When the reaction Ru(chd)(CO)3 → C9H7O3Ru* + H* (by C-H scission, on the surface's metal atoms; Ru(chd)(CO)3 = tricarbonyl(1,3-cyclohexadiene)ruthenium) at a full inhibitor layer of ethanol (bound by EtOH → C2H5O* + ½ H2; 6.7 per nm²) on TiN(100) (clean surface) (1.78 nm² periodic slab, gas held at 10 Pa) is calculated with transition-state theory on r2SCAN+rVV10 (remark: not checked against measurements; from a constrained structure, not a true saddle; with estimated vibrations), the log10 of the reaction probability at 250 °C is -33.4. When the reaction Ru(tmm)(CO)3 → Ru(tmm)(CO)2* + CO* (Ru(tmm)(CO)3 = tricarbonyl(trimethylenemethane)ruthenium) at a full inhibitor layer of FC6H4NH2 (bound by FC6H4NH2 → C6H5NF* + ½ H2; 2.5 per nm²), less one molecule per cell, on bare Ru(0001) (1.57 nm² cell, gas at 10 Pa) is calculated with transition-state theory on optB88-vdW//r2SCAN+rVV10 (remark: not checked against measurements; from a constrained structure, not a true saddle; the top may be a constrained point on the way into the layer; with estimated vibrations), the base-10 logarithm of the per-site net rate in s⁻¹ at 150 °C, assuming no competing reactions is 1.6, the base-10 logarithm of the per-site net rate in s⁻¹ at 250 °C, assuming no competing reactions is 1.1 and the base-10 logarithm of the per-site net rate in s⁻¹ at 350 °C, assuming no competing reactions is 0.8. When H2O adsorbed on a full inhibitor layer of butyltrihydroxysilane (bound by Si(nBu)(OH)3 + OH* → SiC4H11O3* + H2O; 4.2 per nm²) on amorphous HfO2 with 6.7 OH per nm² (1.19 nm² cell) is calculated with ωB97M-V//r2SCAN+rVV10 (remark: r2SCAN+rVV10 missed its lab check on layers' densities and losses; one patch of a glass that a learned potential made; the reference surface relaxed to a lower form), the adsorption energy of the intact molecule, negative when bound is -0.85 eV. We ran r2SCAN+rVV10 on tricarbonyl(trimethylenemethane)ruthenium adsorbed on a full inhibitor layer of p-toluidine (bound by toluidine → C7H8N* + ½ H2; 4.0 per nm²), less one molecule per cell, on clean Cu(111) (1.48 nm² periodic slab model) (remark: not checked against measurements) and found that its adsorption energy of the intact molecule, negative when bound is -0.63 eV. We ran transition-state theory on HSE06-D3(BJ)//r2SCAN+rVV10 on the reaction RuCp2 → Ru(C5H5)* + C5H5* (opening one of the surface's Si-O bonds; RuCp2 = bis(cyclopentadienyl)ruthenium) on SiO2 (amorphous, Si-CH3 surface density 4.1/nm²) (1.45 nm² periodic slab, gas held at 10 Pa) (remark: r2SCAN+rVV10 missed its lab check on sticking probabilities; may include the release of crowding strain; one patch of a glass that a learned potential made; the product can fall back, so it assumes a further step that takes 1 s; the saddle may be that of another motion; the slab may have a lower form) and found that its base-10 logarithm of the per-site net rate in s⁻¹ at 150 °C, assuming no competing reactions is -57.7, its base-10 logarithm of the per-site net rate in s⁻¹ at 250 °C, assuming no competing reactions is -49.1, its base-10 logarithm of the per-site net rate in s⁻¹ at 350 °C, assuming no competing reactions is -43.2 and its base-10 logarithm of the per-site net rate in s⁻¹ at 450 °C, assuming no competing reactions is -39.0. We ran r2SCAN+rVV10 on the reaction Ru(dmbd)(CO)3 → Ru(dmbd)(CO)2* + CO (Ru(dmbd)(CO)3 = tricarbonyl(2,3-dimethylbutadiene)ruthenium) on 4H-SiC(0001), with one H on each top Si atom (0.98 nm² cell) (remark: on the hexagonally stacked one of this polytype's two terraces) and found that its dTS(Ru–C) of the bond cleaved in the reaction is 3.12 Å, its lower limit of the transition-state imaginary frequency is 66 1/cm and its ΔZPE‡ relative to the separated reactants is -0.05 eV. When (cyclopentadienyl)tris(dimethylamido)hafnium adsorbed on a full inhibitor layer of butanoic acid (bound by nPrCOOH + NH2* → C4H7O2* + NH3; 4.3 per nm²), less one molecule per cell, on NH2/NH-terminated amorphous Si3N4 (4.3 NH2/nm², 4.3 NH/nm²) (1.16 nm² periodic slab model) is calculated with r2SCAN+rVV10 (remark: one patch of a glass that a learned potential made; the slab has a lower form), the minimum distance between hydrogen atoms of the molecule and hydrogen atoms of the inhibitors is 2.08 Å, the precursor Hf height relative to the top of the undisturbed layer (highest heavy atom) is 1.2 Å and the net QTAIM (Bader) charge of the adsorbed species is 0.02 e. We ran transition-state theory on r2SCAN+rVV10 on the reaction Hf(NMe2)4 → Hf(NMe2)3* + NMe2* (Hf(NMe2)4 = tetrakis(dimethylamido)hafnium) at a full inhibitor layer of butylphosphonic acid (bound by BuPO3H2 → PC4H10O3* + ½ H2; 4.8 per nm²) on clean Pt(111) (1.67 nm² periodic slab, gas held at 10 Pa) (remark: not checked against measurements; a surface atom is drawn up, over an unknown barrier; from a constrained structure, not a true saddle; the final products' energy is unknown; the inhibitors move aside, over an unknown barrier; with estimated vibrations) and found that its base-10 logarithm of the per-site net rate in s⁻¹ at 150 °C, assuming no competing reactions is -38.9, its base-10 logarithm of the per-site net rate in s⁻¹ at 250 °C, assuming no competing reactions is -32.9 and its base-10 logarithm of the per-site net rate in s⁻¹ at 350 °C, assuming no competing reactions is -28.8. When the reaction SiH3(NSi2H6) → SiH2(NSi2H6)* + H* at a full inhibitor layer of aniline (bound by aniline → C6H6N* + ½ H2; 2.7 per nm²) on bare W(110) (1.48 nm² cell) is calculated with rev-vdW-DF2//r2SCAN+rVV10 (remark: not checked against measurements; the inhibitors move aside, over an unknown barrier; the top may be a constrained point on the way into the layer), the saddle-point energy relative to the isolated reactants is -0.29 eV and the inhibitor-induced shift in transition-state energy (inhibited minus uninhibited surface, each at its best site) is 5.70 eV. We ran r2SCAN+rVV10 on the reaction MoO2Br* + H2 → MoHOBr(OH)* on amorphous Al2O3 with 7.2 OH per nm², carrying the product of O-H* + MoO2Br2 → O-MoO2Br* + HBr (1.11 nm² periodic slab model) (remark: one patch of a glass that a learned potential made; the slab has a lower form) and found that its final-state (FS) bond length of the new H–O bond is 1.02 Å and its final-state (FS) bond length of the new Mo–H bond is 1.69 Å. When the reaction [C12H28NSi]* + MoCl5 → Cl* + [C12H28NSi]MoCl4* at a full inhibitor layer of (dimethylamino)dimethyl(octyl)silane (bound by SiMe2(nOct)(NMe2) → SiC12H28N* + ½ H2; 2.6 per nm²) on clean Mo(110) (1.54 nm² periodic slab model) is calculated with optB88-vdW//r2SCAN+rVV10 (remark: not checked against measurements; from a constrained structure, not a true saddle; the top may be a constrained point on the way into the layer), the saddle-point energy relative to the isolated reactants is -0.45 eV.